Simulation summary

Ba₂SbAsO₆ in Fm-3m by HSE06 (remark: doubtful: the cell and its end members may not have kept one structure) -> E_mix (ref. BaSbO₃ and BaAsO₃, both R-3) 5.409 meV atom⁻¹